Computed values

With DFT (r2SCAN), we obtain for a film, in (100) orientation, of RuRh₈ (t_film ≈ 8 Å, surface ∥ parent {110}_cubic, outermost Rh → Ni) (remark: doubtful) a density of electronic states g(E) within roughly 0.2 eV on either side of the Fermi level of 1.187 states/eV per atom.

With r2SCAN+rVV10, we obtain for La₃FeAu(010) in C2/m, no. 12 (t_film = 3.8 Å) a density of electronic states g(E) within roughly 0.2 eV on either side of the Fermi level of 0.780 states/eV per atom, a spin polarisation in the vicinity of the Fermi level of 0.62 % and a maximum site-projected spin moment of 0.133 μB.

Calculations on Ca₂Au₃Al₄Si₂(110) in Cmmm, no. 65 (t_film = 12.2 Å) with vdW-DF-cx (remark: doubtful) yield a density of electronic states g(E) within roughly 0.2 eV on either side of the Fermi level of 0.381 states/eV per atom.

With TM, we obtain for YMn₂Ga₄ in I4/mmm, no. 139 a density of electronic states g(E) within roughly 0.2 eV on either side of the Fermi level of 0.640 states/eV per atom, a spin polarisation in the vicinity of the Fermi level of -18.23 % and a maximum site-projected spin moment of 2.817 μB.

Calculations on a film, in (101̄0) orientation, of Zr₆AlAs₂ (~13 Å thick, indexed on the ordered crystal's axes, outermost Zr replaced by Hf) with hybrid DFT (HSE06) yield a density of electronic states g(E) within roughly 0.2 eV on either side of the Fermi level of 0.589 states/eV per atom.

Calculations on the (100) surface of LaCoNiP2 in I-4m2 (3.8 Å film) with DFT (r2SCAN) yield a density of electronic states g(E) within roughly 0.2 eV on either side of the Fermi level of 0.355 states/eV per atom and a maximum site-projected spin moment of 0.000 μB.

With r2SCAN+SOC, we obtain for Sr2Pt2In in C2/c a density of electronic states g(E) within roughly 0.2 eV on either side of the Fermi level of 0.349 states/eV per atom.

Calculations on the (11-20) surface of RhCu3Al6 in P3m1 (4.1 Å film) with hybrid DFT (HSE06) yield a density of electronic states g(E) within roughly 0.2 eV on either side of the Fermi level of 0.367 states/eV per atom.

With r2SCAN+rVV10, we obtain for Mn₄GeS₈(001) in F4̄3m, no. 216 (t_film = 9.3 Å) a density of electronic states g(E) within roughly 0.2 eV on either side of the Fermi level of 0.344 states/eV per atom, a spin polarisation in the vicinity of the Fermi level of 85.09 % and a maximum site-projected spin moment of 3.819 μB.

Calculations on the (001) surface of Ti3CuAl2 in P2/m (13.7 Å film) with hybrid DFT (HSE06) yield a density of electronic states g(E) within roughly 0.2 eV on either side of the Fermi level of 0.834 states/eV per atom.

Calculations on AuGa₂(111) in Fm3̄m, no. 225 (t_film = 10.5 Å) with DFT-LDA yield a density of electronic states g(E) within roughly 0.2 eV on either side of the Fermi level of 0.443 states/eV per atom.

Calculations on CrPd₃Au(110) in C2/c, no. 15 (t_film = 8.6 Å) with MS1 (remark: not the ground state) yield a density of electronic states g(E) within roughly 0.2 eV on either side of the Fermi level of 0.756 states/eV per atom, a spin polarisation in the vicinity of the Fermi level of 46.16 % and a maximum site-projected spin moment of 3.658 μB.

Calculations on MgCuAs in P3m1 with HSE12s yield a density of electronic states g(E) within roughly 0.2 eV on either side of the Fermi level of 0.062 states/eV per atom.

Calculations on a film, in (111) orientation, of PrSn₃ (~8 Å thick, outermost Sn replaced by Pb) with DFT (PBEsol) (remark: doubtful) yield a density of electronic states g(E) within roughly 0.2 eV on either side of the Fermi level of 1.708 states/eV per atom.

Calculations on Cu₂Al(001) in Cmcm, no. 63 (t_film = 10.6 Å) with DFT-LDA yield a density of electronic states g(E) within roughly 0.2 eV on either side of the Fermi level of 0.287 states/eV per atom.

Calculations on TiNbCN(110) in I4₁md, no. 109 (t_film = 7.7 Å) with DFT (r2SCAN) yield a density of electronic states g(E) within roughly 0.2 eV on either side of the Fermi level of 0.396 states/eV per atom.

With LDA (VWN), we obtain for a nanosheet of Ti₂PSe₂ in R3̄m, no. 166 (1L) a density of electronic states g(E) within roughly 0.2 eV on either side of the Fermi level of 0.411 states/eV per atom.

With DFT-LDA, we obtain for ZrCoSi(010) in P2₁/m, no. 11 (t_film = 5.7 Å) a density of electronic states g(E) within roughly 0.2 eV on either side of the Fermi level of 0.906 states/eV per atom.

With HSE03, we obtain for a film, in (101̄0) orientation, of MgIn₂As₂ (~10 Å thick, indexed on the ordered crystal's axes, outermost In replaced by Ga) (remark: doubtful) a density of electronic states g(E) within roughly 0.2 eV on either side of the Fermi level of 0.500 states/eV per atom.

With rVV10, we obtain for a sheet of WSnS2Te2 in Cm (1 layer) a density of electronic states g(E) within roughly 0.2 eV on either side of the Fermi level of 0.456 states/eV per atom.

Calculations on Ta₂VSi₂(100) in P4/mbm, no. 127 (t_film = 12.9 Å) with DFT (r2SCAN) yield a density of electronic states g(E) within roughly 0.2 eV on either side of the Fermi level of 0.604 states/eV per atom.

Calculations on TaRh₂Al(110) in P4/mmm, no. 123 (t_film = 10.2 Å) with BEEF-vdW yield a density of electronic states g(E) within roughly 0.2 eV on either side of the Fermi level of 0.670 states/eV per atom.

Calculations on CaRuGa₂(112̄0) in R3̄m, no. 166 (t_film = 4.2 Å) with DFT (PBEsol) yield a density of electronic states g(E) within roughly 0.2 eV on either side of the Fermi level of 0.740 states/eV per atom.

With DFT (r2SCAN), we obtain for the (110) surface of W4Cr5 in I4/mmm (12.6 Å film) a density of electronic states g(E) within roughly 0.2 eV on either side of the Fermi level of 0.714 states/eV per atom.